{"compound": "Na2In3Cl5", "space_group": "C2/m", "method": "PET-MAD-S 1.6 (machine-learned potential)", "formation energy [eV atom⁻¹]": -1.37}
{"compound": "RuPt2Cd", "space_group": "P4/mmm, tetragonal", "method": "LAK", "mean density of states in a window of roughly ±0.2 eV centred on EF [states/eV per atom]": 0.863, "mean Fermi speed [10⁵ m/s]": 3.531}
{"compound": "MgCo2P2", "space_group": "I4/mmm", "method": "vdW-DF3-opt2", "mean density of states in a window of roughly ±0.2 eV centred on EF [states/eV per atom]": 0.532}
{"compound": "Ba4SiGeS4Se4", "space_group": "Pm", "system": "-1.5% uniaxial strain along [010]", "method": "r2SCAN", "unit-cell parameter a [Å]": 7.008, "unit-cell parameter b [Å]": 6.776, "c lattice constant [Å]": 9.071, "density [g cm⁻³]": 4.447, "mean nearest-neighbour distance [Å]": 2.501, "shortest bond length from Ba to its first coordination sphere [Å]": 3.179}
{"compound": "SrCu", "space_group": "R-3m, rhombohedral", "system": "-1% uniaxial strain along [0001]", "method": "PBEsol", "cell volume per atom [Å^3/atom]": 29.6}
{"compound": "TiIr", "space_group": "Cmcm, orthorhombic", "method": "MACE-MPA-0 (machine-learned potential)", "formation energy [eV atom⁻¹]": -0.87}
{"compound": "Ir2ZnAl", "space_group": "P4/mmm, tetragonal", "method": "HSE03", "Debye temperature derived from elastic moduli [K]": 406.9}
{"compound": "TmBi2O4Br", "space_group": "P4/mmm, tetragonal", "system": "+1.5% biaxial strain in the (001) plane, other dimensions held", "method": "v2-sregTM", "mean density of states in a window of roughly ±0.2 eV centred on EF [states/eV per atom]": 0.649, "spin polarisation in the vicinity of the Fermi level [%]": -100, "highest spin magnetic moment among all atomic sites [μ_B]": 1.910}
{"compound": "TaNbW2Mo8", "space_group": "P-1, triclinic", "system": "+2.4% biaxial strain in the (100) plane", "method": "BEEF-vdW", "mean density of states in a window of roughly ±0.4 eV centred on EF [states/eV per atom]": 0.538, "average of the two in-plane principal stresses (tension taken as positive) [GPa]": 9.103}
{"compound": "In2B3Sb5", "space_group": "R3m, rhombohedral", "method": "PBEsol", "calculated band gap [eV]": 0.00}
{"compound": "AsP3Te6", "space_group": "Pm", "method": "r2SCAN+D3(BJ)", "remark": "doubtful: the cells may differ in a second way, such as a distortion that only some of them made, so their differences needn't come from the stated change", "cell volume per atom [Å^3/atom]": 27.2}
{"compound": "BaYAgSe3", "space_group": "Cmcm, orthorhombic", "method": "PET-OMAD-S (machine-learned potential)", "formation energy [eV atom⁻¹]": -1.57}